DFT results

| compound | symmetry | functional | remark | alloy formation enthalpy from the Pmma parent compounds NbRh and NbCo [meV/atom] |
|---|---|---|---|---|
| monoclinic Nb₂CoRh | C2/m | HSE06 hybrid DFT | doubtful: it includes the strain energy of another functional's geometry | 31.35 |
| orthorhombic Nb₄CoRh₃ | Fmm2 | mBEEF | doubtful: it includes the strain energy of another functional's geometry | 22.66 |